DFT results

bare Ru(0001), reaction Ru(tmm)(CO)3 → C7H5O3Ru* + H* (by C-H scission; Ru(tmm)(CO)3 = tricarbonyl(trimethylenemethane)ruthenium) at a full inhibitor layer of methanethiol (bound by MeSH → CH3S* + ½ H2; 6.3 per nm²), less one molecule per cell,, 1.57 nm² cell, gas at 10 Pa by transition-state theory on r2SCAN+rVV10 (remark: not checked against measurements; an unconfirmed saddle; other bonds change too; the inhibitors move aside, over an unknown barrier; with estimated vibrations) => log10 of the rate constant of the reverse reaction in s⁻¹ at 250 °C 5.3
amorphous Si3N4 with 4.3 NH2 and 4.3 NH per nm², reaction C7H5O2* + H* → PhCOOH at a full inhibitor layer of benzoic acid (bound by PhCOOH + NH2* → C7H5O2* + NH3; 4.3 per nm²), 1.16 nm² cell by transition-state theory on ωB97M-V//r2SCAN+rVV10 (remark: r2SCAN+rVV10 missed its lab check on layers' densities and losses; its edge-sharing tetrahedra may be unusually reactive; one patch of a glass that a learned potential made; other bonds change too; the saddle may be that of another motion; the slab has a lower form) => log10 of the rate constant of the reverse reaction in s⁻¹ at 250 °C 12.5